Calculations on ordered Na0.5Li0.5BaAs in P-62m ((10-10) plane strained biaxially by +1.5%) with GGA-PBE yield an atomic volume of 30 Å³/atom.